Calculated properties

LAK with a full core hole on r2SCAN geometries predicts that an O atom (neighbours Ga at 1.88 Å (which has 4 O), Zn at 2.02 Å (3 O), Zn at 2.06 Å (5 O), In at 2.34 Å (3 O); 2.62 Å from the defect) at an O vacancy (charge 0; the missing O was bonded to 1 In, 1 Ga and 1 Zn; nearest metals In at 1.6 Å, Ga at 1.6 Å, Zn at 2.7 Å, Zn at 3.1 Å and Ga at 3.4 Å) in am-InGaZnO4 (smeared by 1 eV, energy axis anchored to the peak position measured for ZnO) (remark: not checked against measurements; a learned potential made the glass) has an O K-edge σ_abs at peak 1 of 2 of 1.22 Mb and a X-ray absorption cross-section σ at the 2nd of 2 O K-edge peaks of 0.57 Mb.
transition-state theory on HSE06-D3(BJ)//r2SCAN+rVV10 predicts that the reaction BuSH → SBu* + H* (by S-H scission, opening one of the surface's Si-O bonds; BuSH = butanethiol) on (101) surface of α-cristobalite SiO2 at a coverage of 4.9 OCH3 nm⁻² (surface cell area 1.63 nm², p = 10 Pa) (remark: r2SCAN+rVV10 missed its lab check on sticking probabilities; with estimated vibrations) has a log10 of the rate constant from the adsorbed state in s⁻¹ at 250 °C of -8.3.